Calculated properties

[vdW-DF2] Ni2Cu4Al9 (space group P-3m1), Cu-site Cd (CdCu) (next to 8 Al and 3 Ni), 1 of 12 replaced: density of states N(E) averaged over approximately EF ± 0.4 eV = 0.291 states/eV per atom
[HISS] Mn5FeCo6 (space group Cmmm), (010) surface plane, slab thickness = 11.9 Å: density of states N(E) averaged over approximately EF ± 0.2 eV = 0.348 states/eV per atom, degree of spin polarisation around EF = -42.31 %, maximum local spin moment = 4.018 μB
[r2SCAN] Rb2CdSnCl6 (space group R-3), (10-10) surface plane, slab thickness = 6.6 Å: CBM depth below vacuum = 2.88 eV
[HSE06] Hf3Au2Al (space group Fd-3m), Au-site Ag (AgAu), 1 of 8 replaced (remark: doubtful: it includes the strain energy of another functional's geometry): substitutional energy = 1.06 eV
[PBEsol] Ba2NiO4 (space group Fmmm): volume per atom = 14.1 Å³ per atom
[HISS] Sc4RuZn (space group P4/mmm): calculated E_LUMO − E_HOMO = 0.000 eV
[PBEsol] Mn3B2 (space group P4/mbm), (101) surface, 3.8 Å film (remark: doubtful): magnetization M = 0.74 μB per atom
[HSE06] TaW4Mo5 (space group P4/mmm), (101) surface plane, slab thickness = 6.2 Å (remark: doubtful: it includes the strain energy of another functional's geometry): γ_surf = 3.95 J/m²
[PBEsol] Zn3Al (space group R-3m), (11-20) surface, 7.0 Å film: γ_surf = 0.95 J/m²
[HSE06] Cs2Rb2OAt2 (space group I4/mmm): volume per atom = 46.1 Å³ per atom
[PBEsol] NiAgAl2 (space group P4/mmm): density of states N(E) averaged over approximately EF ± 0.4 eV = 0.272 states/eV per atom
[DD-PBE0] bridgmanite (MgSiO3), Si-site Pb (PbSi), 25% Pb substitution: calculated largest spacing between adjacent energy levels near the Fermi level = 5.072 eV, calculated E_LUMO − E_HOMO = 5.072 eV; vs experiment: undoped MgSiO3 (enstatite, Pbca): band gap 8.8 eV (300 K, normal-incidence specular reflectance)
[HSE06] beta-UCdO4, (010) surface plane, slab thickness = 7.1 Å: mean nearest-neighbour distance = 2.069 Å, film thickness measured between the outermost atomic centers = 6.187 Å, minimum interatomic distance = 1.966 Å
[PBEsol] Pd5Au4Bi (space group P4/mmm): lowest Γ-point phonon frequency excluding acoustic modes (imaginary reported as negative) = 45.99 cm⁻¹
[PBEsol+DMFT] LiFeSn2O6 (space group C2/c), (001) surface, 5.5 Å film (remark: not the ground state): largest paramagnetic-state d-shell local moment at long times = 4.725 μB, maximum equal-time d-shell moment = 4.750 μB
[OFR2] Hf6Ir5Rh (space group P-1), neutral Hf self-interstitial (Hf_{i}), simulation box of 24 atoms: density of states N(E) averaged over approximately EF ± 0.4 eV = 0.508 states/eV per atom
[PBEsol] YAgSnTe3 (space group P21/m), (100) surface, 8.5 Å film: CBM depth below vacuum = 3.83 eV
[BEEF-vdW] TiCoNi4Al4 (space group P1), neutral missing Ni atom (VNi) (next to 6 Al and 2 Ti), simulation box of 30 atoms: density of states N(E) averaged over approximately EF ± 0.4 eV = 0.575 states/eV per atom
[r²SCAN+SOC] Ba2SrCa (space group F-43m), Ca-site Sc (ScCa), 1 of 8 replaced: density of states N(E) averaged over approximately EF ± 0.4 eV = 1.417 states/eV per atom
[r²SCAN+D3(BJ)] La2AsSe (space group Pmmn), Sb substituting for As, 1 in 8 (remark: doubtful: it includes the strain energy of another functional's geometry): substitutional energy = 0.99 eV
[SevenNet-0 (machine-learned potential)] Ta4SeS7 (space group R3m) (remark: doubtful: it includes the strain energy of another functional's geometry): E_form = -1.00 eV per atom
[HISS] Na2MnZrSe4 (space group P2/m), neutral Zr interstitial, 32-atom cell (remark: not the ground state; doubtful: differences from other cells or methods may come from unequal k-meshes, smearings or other settings): calculated largest spacing between adjacent energy levels near the Fermi level = 0.595 eV, calculated E_LUMO − E_HOMO = 0.595 eV, net spin magnetic moment per cell = 18 μB, maximum local spin moment = 4.653 μB
[vdW-DF-C09] W4Mo5 (space group I4/mmm), (110) surface, 6.7 Å film (remark: doubtful: it includes the strain energy of another functional's geometry): γ_surf = 3.68 J/m²
[LDA] Sr2Ga3 (space group Cmcm), (001) surface, 10.8 Å film: calculated bandgap = 0.00 eV